DFT results

amorphous Si89P11 oxide was studied in r2SCAN+rVV10 (remark: a learned potential made the glass), where its harmonic phonon specific heat at 500 K equals 0.966 kJ/(kg K) and its harmonic phonon specific heat at 600 K equals 1.03 kJ/(kg K).
Within r2SCAN+rVV10, Sc0.37Hf0.35Zr0.28O1.51N0.21 glass (remark: a learned potential made the glass) is found to have a harmonic phonon specific heat at 500 K of 0.460 kJ/(kg K) and a harmonic phonon specific heat at 600 K of 0.475 kJ/(kg K).
SiO2-CaO glass (molar ratio 75:25) was studied in r2SCAN+rVV10 (remark: a learned potential made the glass), where its harmonic phonon specific heat at 500 K equals 0.936 kJ/(kg K) and its harmonic phonon specific heat at 600 K equals 0.992 kJ/(kg K).
Within r2SCAN+rVV10, Se56Sb39Ag5 glass (remark: a learned potential made the glass) is found to have a harmonic phonon specific heat at 100 K of 0.200 kJ/(kg K), a harmonic phonon specific heat at 150 K of 0.227 kJ/(kg K), a harmonic phonon specific heat at 200 K of 0.239 kJ/(kg K), a harmonic phonon specific heat at 250 K of 0.245 kJ/(kg K), a harmonic phonon specific heat at room temperature of 0.249 kJ/(kg K) and a harmonic phonon specific heat at 400 K of 0.252 kJ/(kg K).
amorphous As37Se63 was studied in r2SCAN+rVV10 (remark: a learned potential made the glass), where its harmonic phonon specific heat at 100 K equals 0.226 kJ/(kg K), its harmonic phonon specific heat at 150 K equals 0.268 kJ/(kg K), its harmonic phonon specific heat at 200 K equals 0.289 kJ/(kg K), its harmonic phonon specific heat at 250 K equals 0.300 kJ/(kg K), its harmonic phonon specific heat at room temperature equals 0.306 kJ/(kg K) and its harmonic phonon specific heat at 400 K equals 0.313 kJ/(kg K).
HfO2-Al2O3-ZrO2-Nb2O5 glass (molar ratio 64.7:11.6:19.7:4) was studied in r2SCAN+rVV10 (remark: a learned potential made the glass), where its harmonic phonon specific heat at 500 K equals 0.407 kJ/(kg K) and its harmonic phonon specific heat at 600 K equals 0.422 kJ/(kg K).
Within r2SCAN+rVV10, amorphous Hf55La36Ta9 oxide (remark: a learned potential made the glass) is found to have a harmonic phonon specific heat at 500 K of 0.334 kJ/(kg K) and a harmonic phonon specific heat at 600 K of 0.343 kJ/(kg K).
glassy Mo72Ti16Ta12 was studied in DFT-r2SCAN (remark: a learned potential made the glass; some cells are partly ordered), where its harmonic phonon specific heat at 100 K equals 0.162 kJ/(kg K), its harmonic phonon specific heat at 150 K equals 0.204 kJ/(kg K), its harmonic phonon specific heat at 200 K equals 0.223 kJ/(kg K), its harmonic phonon specific heat at 250 K equals 0.233 kJ/(kg K), its harmonic phonon specific heat at room temperature equals 0.239 kJ/(kg K) and its harmonic phonon specific heat at 400 K equals 0.245 kJ/(kg K).
Ta2O5-Nb2O5-ZrO2-Ga2O3 glass (molar ratio 53.6:20:18.2:8.2) was studied in r2SCAN+rVV10 (remark: a learned potential made the glass), where its harmonic phonon specific heat at 500 K equals 0.408 kJ/(kg K) and its harmonic phonon specific heat at 600 K equals 0.424 kJ/(kg K).
Within r2SCAN+rVV10, Al0.61Mg0.23B0.16O0.59N0.53 glass (remark: a learned potential made the glass) is found to have a harmonic phonon specific heat at 500 K of 1.06 kJ/(kg K) and a harmonic phonon specific heat at 600 K of 1.12 kJ/(kg K).
Bi2O3-PbO glass (molar ratio 37.9:62.1) was studied in r2SCAN+rVV10 (remark: a learned potential made the glass; the cells have voids), where its harmonic phonon specific heat at 100 K equals 0.129 kJ/(kg K), its harmonic phonon specific heat at 150 K equals 0.164 kJ/(kg K), its harmonic phonon specific heat at 200 K equals 0.188 kJ/(kg K), its harmonic phonon specific heat at 250 K equals 0.204 kJ/(kg K), its harmonic phonon specific heat at room temperature equals 0.215 kJ/(kg K) and its harmonic phonon specific heat at 400 K equals 0.227 kJ/(kg K).
Within r2SCAN+rVV10, amorphous La61Al39 oxynitride with 5% N (remark: a learned potential made the glass) is found to have a harmonic phonon specific heat at 500 K of 0.465 kJ/(kg K) and a harmonic phonon specific heat at 600 K of 0.480 kJ/(kg K).
Within r2SCAN+rVV10, amorphous Hf64Si30Ti6 oxide (remark: a learned potential made the glass) is found to have a harmonic phonon specific heat at 500 K of 0.408 kJ/(kg K) and a harmonic phonon specific heat at 600 K of 0.425 kJ/(kg K).
Te58Ge33As9 glass was studied in r2SCAN+rVV10 (remark: a learned potential made the glass), where its harmonic phonon specific heat at 500 K equals 0.235 kJ/(kg K) and its harmonic phonon specific heat at 600 K equals 0.236 kJ/(kg K).
HfO2-Bi2O3-SiO2 glass (molar ratio 62.8:16.3:20.9) was studied in r2SCAN+rVV10 (remark: a learned potential made the glass), where its harmonic phonon specific heat at 500 K equals 0.332 kJ/(kg K) and its harmonic phonon specific heat at 600 K equals 0.344 kJ/(kg K).
glassy Ta79Cu15Ti6 was studied in DFT-r2SCAN (remark: a learned potential made the glass; some cells are partly ordered), where its harmonic phonon specific heat at 100 K equals 0.118 kJ/(kg K), its harmonic phonon specific heat at 150 K equals 0.138 kJ/(kg K), its harmonic phonon specific heat at 200 K equals 0.147 kJ/(kg K), its harmonic phonon specific heat at 250 K equals 0.152 kJ/(kg K), its harmonic phonon specific heat at room temperature equals 0.154 kJ/(kg K) and its harmonic phonon specific heat at 400 K equals 0.157 kJ/(kg K).
Within r2SCAN+rVV10, Ta2O5-ZrO2-La2O3 glass (molar ratio 38.5:46.2:15.4) (remark: a learned potential made the glass) is found to have a harmonic phonon specific heat at 500 K of 0.389 kJ/(kg K) and a harmonic phonon specific heat at 600 K of 0.402 kJ/(kg K).
In2O3/Ga2O3-doped SnO2 glass (11.7 mol% In2O3 and 5.3 mol% Ga2O3) was studied in r2SCAN+rVV10 (remark: a learned potential made the glass), where its harmonic phonon specific heat at 500 K equals 0.444 kJ/(kg K) and its harmonic phonon specific heat at 600 K equals 0.459 kJ/(kg K).
Within DFT-r2SCAN, glassy Al62.5Cu25Fe12.5 (remark: a learned potential made the glass; some cells are partly ordered) is found to have a harmonic phonon specific heat at 500 K of 0.603 kJ/(kg K) and a harmonic phonon specific heat at 600 K of 0.610 kJ/(kg K).
Within r2SCAN+rVV10, Si0.25C0.61H0.14 glass (2.290 g/cm3) (remark: a learned potential made the glass) is found to have a harmonic phonon specific heat at 500 K of 1.17 kJ/(kg K) and a harmonic phonon specific heat at 600 K of 1.28 kJ/(kg K).
Within r2SCAN+rVV10, amorphous Hf78Si22 oxide (remark: a learned potential made the glass) is found to have a harmonic phonon specific heat at 500 K of 0.366 kJ/(kg K) and a harmonic phonon specific heat at 600 K of 0.381 kJ/(kg K).
amorphous C60B40 at 2.356 g/cm³ was studied in r2SCAN+rVV10 (remark: a learned potential made the glass), where its harmonic phonon specific heat at 100 K equals 0.147 kJ/(kg K), its harmonic phonon specific heat at 150 K equals 0.329 kJ/(kg K), its harmonic phonon specific heat at 200 K equals 0.536 kJ/(kg K), its harmonic phonon specific heat at 250 K equals 0.740 kJ/(kg K), its harmonic phonon specific heat at room temperature equals 0.929 kJ/(kg K) and its harmonic phonon specific heat at 400 K equals 1.24 kJ/(kg K).
TiO2-Nb2O5-La2O3 glass (molar ratio 69.3:24.2:6.5) was studied in r2SCAN+rVV10 (remark: a learned potential made the glass), where its harmonic phonon specific heat at 500 K equals 0.640 kJ/(kg K) and its harmonic phonon specific heat at 600 K equals 0.663 kJ/(kg K).
Te54As46 glass was studied in r2SCAN+rVV10 (remark: a learned potential made the glass), where its harmonic phonon specific heat at 500 K equals 0.238 kJ/(kg K) and its harmonic phonon specific heat at 600 K equals 0.239 kJ/(kg K).